Formula, Case, Theory, Remark, Result
InAs (F-43m) with Ga on 6.25% of the In sites (1.1×10²¹ cm⁻³), "periodic array of neutral dopants, at the undoped r2SCAN+rVV10 lattice, site symmetry -43m", r2SCAN, not checked against measurements, mean nearest-neighbor distance of Ga 2.492 Å; displacement of Ga from the lattice site 0.00 Å; mean nearest-neighbor distance of the replaced atom in the undoped host 2.634 Å
Si₃Ge (P-4m2) with a substitutional Ga concentration of 3.8×10²⁰/cm³ (3.12% of Ge lattice sites), "neutral dopants periodically arranged in the ordered alloy, cell fixed to the undoped r2SCAN one, site point group -42m", r2SCAN, not checked against measurements, mean nearest-neighbor distance of Ga 2.379 Å; displacement of Ga from the lattice site 0.00 Å; mean nearest-neighbor distance of the replaced atom in the undoped host 2.396 Å
"Ga-doped 4H-SiC (P6₃mc, 1.56% of Si sites substituted, 7.6×10²⁰ cm⁻³)", "periodic array of neutral dopants, site beside 4 C (hexagonal), at the undoped r2SCAN lattice, site symmetry 3m", r2SCAN, "not checked against measurements; another form is close in energy, and other methods may prefer it", mean nearest-neighbor distance of Ga 1.998 Å; shortest nearest-neighbor distance of Ga 1.993 Å; longest nearest-neighbor distance of Ga 2.000 Å; displacement of Ga from the lattice site 0.01 Å; mean nearest-neighbor distance of the replaced atom in the undoped host 1.888 Å; mean linear lattice strain if the cell were freed 0.107 %
Si₃Ge (P-4m2) with a substitutional Ga concentration of 3.8×10²⁰/cm³ (1.04% of Si lattice sites), "ordered alloy, periodic array of neutral dopants, site beside 2 Si and 2 Ge, at the undoped r2SCAN lattice, site symmetry mm2", r2SCAN, "not checked against measurements; another form is close in energy, and other methods may prefer it", mean nearest-neighbor distance of Ga 2.399 Å; shortest nearest-neighbor distance of Ga 2.382 Å; longest nearest-neighbor distance of Ga 2.415 Å; displacement of Ga from the lattice site 0.02 Å; mean nearest-neighbor distance of the replaced atom in the undoped host 2.379 Å; mean linear lattice strain if the cell were freed 0.035 %